Simulation summary

Compound  Space group  System  Theory  Result
cubic perovskite CsCaF3  Pm-3m  -  a fit to the RPA's screening (on r2SCAN's bands)  range-separation parameter μ 1.41 Å⁻¹
tetragonal Eu$_{2}$Pd$_{5}$Au  P4/mmm, tetragonal  -  r2SCAN  atomic volume 18.3 Å^3/atom
Pb2VTcO6  P4/mbm  transition: Néel  r2SCAN+U fit to orders  Néel temperature in the mean-field approximation from a fit to the energies of magnetic configurations 1589 K; Weiss temperature θ from a fit to spin-configuration energies -1194 K; magnon bandwidth from energy mapping 348 meV; spin-wave velocity v$_{sw}$ from exchange constants fitted to different magnetic orders 72.3 km s⁻¹
monoclinic Rh$_{2}$BeAl  P2$_{1}$, monoclinic  -  r2SCAN  crystallographic density D$_{x}$ 8.05 g/cc; energy relative to competing phases 269 meV/atom; cohesive energy E$_{c}$ 5.23 eV per atom; DOS at the Fermi level 0.54 per eV per atom
scheelite-type sodium periodate  -  -  DD-RSH-CAM with spin-orbit coupling  computed DD-RSH-CAM minimum direct gap minus fundamental gap 0.00 eV
trigonal RaBa$_{2}$Cl$_{6}$  P$\bar{3}$m1, trigonal  -  HSE06  computed band gap 6.73 eV
monoclinic AuAt$_{2}$Cl  Cm, monoclinic  -  HSE06  computed band gap 1.28 eV
ScHfTaO6  P42nm  -  r2SCAN+rVV10  total magnetic moment per atom 0.00 Bohr magnetons per atom
HfOsB  Pnma  -  PBE  E$_{form}$ -0.54 eV per atom
orthorhombic HfTa$_{2}$V$_{6}$  Imma, orthorhombic  -  PBE  crystallographic density D$_{x}$ 10.06 g/cc; cohesive energy E$_{c}$ 6.17 eV per atom; DOS at the Fermi level 1.87 per eV per atom
cubic perovskite rubidium magnesium fluoride  -  -  r2SCAN0  total magnetic moment per atom 0.00 Bohr magnetons per atom
tetragonal Mg$_{3}$CoO$_{4}$  I4/mmm, tetragonal  -  r2SCAN+U  total magnetic moment per atom 0.00 Bohr magnetons per atom